{"formula": "Si(111):H with one H per top Si", "case": "etch step (*Si)SiH3 + HF(g) → *SiH + SiH3F(g) (HF breaking the last Si-Si back bond), 1.15 nm² cell", "xc": "transition-state theory on HSE06-D3(BJ)//r2SCAN+rVV10", "remark": "r2SCAN+rVV10 missed its lab check on barriers", "log10 of the reaction rate per free site (s⁻¹) from the gas at 1 Torr and 25 °C": -20.8, "log10 of the reaction rate per free site (s⁻¹) from the gas at 1 Torr and 250 °C": -10.8, "log10 of the reaction rate per free site (s⁻¹) from the gas at 1 Torr and 600 °C": -5.3, "log10 of the first-order rate constant in s⁻¹ for reaction of the adsorbed reactant at 25 °C": -13.9}